First-principles data

NH₃-promoted aqueous-phase hydrolysis of the In-O linkage in the In(OH)₂(H₂O)-OIn(OH)₂(H₂O) cluster representing In₂O₃, extra explicit H2O: 3, etchant: 1 mol/L, reaction type: hydrolysis | ωB97M-V/SMD//B3LYP-D4 (remark: this method missed its lab check; rough, as its top isn't a saddle; the metal has fewer neighbors than in many solids, so may react far more easily than its film; the metal may hold too few waters; ωB97M-V's barriers on metals are below measured ones; forms with a further bridge, which can be much lower, were left out) | continuum solvation term of the activation Gibbs energy ΔG‡ at 25 °C -22.1 kJ mol⁻¹ | ZPE part of the Gibbs barrier (25 °C) 5.7 kJ mol⁻¹ | ΔH‡_thermal (25 °C, excl. ZPE) -2.3 kJ mol⁻¹ | activation entropy term −TΔS‡ at 25 °C 5.0 kJ mol⁻¹